Calculated properties

Compound, Space group, System, Theory, Remark, Result
TiNiSi-type SnPtLa, "Pnma, No. 62", "at the r2SCAN equilibrium geometry, lattice constants ordered b < a < c", r²SCAN + SOC, -, mean Fermi velocity 3.50 ×10⁵ m/s
"ZnO(0001) (wurtzite, hydroxylated, 5.6 bridging OH/nm²)", -, "surface Zn atom (bonded to 4 O; 1.3 Å below the adsorbate-free surface's top heavy atom; one of 3 alike) beside reacted GaMe3 (split into C2H6Ga (on O) and CH3 (on Zn)), adsorption density 0.92 nm⁻²", PBEsol ΔSCF on r²SCAN+rVV10 geometries, "its lab check passed, but had no case like this; the slab has an unscreened polarization field; the slab's own field lowers the top's lines by roughly 0.2 eV against the substrate's; its calibration, in a metal, may not carry over; other products may be lower", "core-level Zn 2p3/2 binding energy (from the vacuum level of the adsorbate-free surface, calibrated to one measured line) 1024.65 eV"
gas-phase dissociative ionization e⁻ + Se(iPr)Cl → Se(iPr)⁺ + Cl + 2 e⁻, -, -, r²SCAN-D4//ωB97X-D3(BJ), not checked against measurements, thermochemical threshold energy at 0 K 11.19 eV
β-Si3N4(0001) with surface densities of 6.0 nm⁻² for NH2 and 6.0 nm⁻² for NH, -, "band of the antisymmetric Si-N stretch of NH bonded to two Si (one mode per cell) at the reacting site after the step N-H* + SiMe3(NMe2) → N-SiMe2(NMe2)* + CH4, 1.5 nm² supercell", DFT-PBEsol, the product may have lower forms, mean length of the stretching bonds 1.727 Å
the reactant complex of the gas-phase reaction Hf(CH3O)3Cp + Si(NH2)4 → Hf(NHSi(NH2)3)(CH3O)3 + CpH, -, singlet; second reactant: a molecular model of an amino group; surface modeled: silicon nitride, r²SCAN-D4//ωB97X-D3(BJ), not checked against measurements, enthalpy at 298 K relative to the separated reactants -46.0 kJ/mol
H/Si(001)-(2×1) surface subjected to −3.0% in-plane biaxial strain, -, "neutral Sb atom on Si's site, 2.22 nm² surface cell", r²SCAN+rVV10, "its k-points omit Γ, so the gap may be too wide", "highest occupied level of the slab (with Sb in the top atomic layer, without that site's H, relative to vacuum) -4.91 eV; lowest unoccupied level of the slab (with Sb in the top atomic layer, without that site's H, relative to vacuum) -3.77 eV"
the reaction SiHF2* → SiF2* + H* on Mo(111), -, -, r²SCAN+rVV10//rev-vdW-DF2, not checked against measurements, reaction energy (each species adsorbed separately) -0.10 eV
am-Ga2O3, -, "Ga atom (neighbours O at 1.83, 1.89, 1.91 and 1.96 Å; nearest metal Ga at 3.00 Å; 1.88 Å from the defect) at an O vacancy (charge +1; the missing O was bonded to 3 Ga; nearest metals Ga at 1.6 Å, Ga at 1.9 Å, Ga at 2.3 Å, Ga at 3.0 Å and Ga at 3.7 Å)", HSE06 on r²SCAN geometries, not checked against measurements; a learned potential made the glass; this method's Ga and In couplings were 30 to 70% too small in two measured radicals; the isotropic part lacks core polarization; this form is never the stable one in HSE06, isotropic ⁶⁹Ga hyperfine coupling 348 MHz; principal ⁶⁹Ga hyperfine value (smallest in size) 325 MHz; principal ⁶⁹Ga hyperfine value (middle in size) 328 MHz; principal ⁶⁹Ga hyperfine value (largest in size) 391 MHz
otherwise H-covered Si(110), -, "reaction H2O(g) → OH* + H* (dissociative adsorption) at two top atoms that surface each other across a trough (bare Si and bare Si), 1.25 nm² cell", r²SCAN+rVV10, -, zero-point correction to the adsorption energy before reaction 0.03 eV; zero-point correction to the reaction energy (from the separated reactants to the product) 0.01 eV
gas-phase reaction Hf(iPr)(NMe2)3 → Hf(NMe2)3 + iPr, -, -, r²SCAN-D4//PBE0-D3(BJ), not checked against measurements, bond dissociation enthalpy at 298 K 260.7 kJ/mol
ε-InNi, -, -, r²SCAN + SOC, not checked against measurements, "product ρλ of resistivity and mean free path (constant mean free path, along a) 33.4 ×10⁻¹⁶ Ω m²; product ρλ of resistivity and mean free path (constant mean free path, along c) 6.09 ×10⁻¹⁶ Ω m²; product ρλ of resistivity and mean free path (constant mean free path, averaged over directions) 13.4 ×10⁻¹⁶ Ω m²"
gaseous Al2Cl6, -, name: aluminium trichloride dimer, ωB97M-V//ωB97X-D3(BJ), -, Cl 3p share of the extra electron's orbital in the rearranged anion 44 %; Al 3p share of the extra electron's orbital in the rearranged anion 24 %; Al 3s share of the extra electron's orbital in the rearranged anion 19 %; share of the extra electron's orbital in the rearranged anion that lies outside the free atoms' occupied shells 12 %; root-mean-square radius of the extra electron's orbital in the rearranged anion 2.2 Å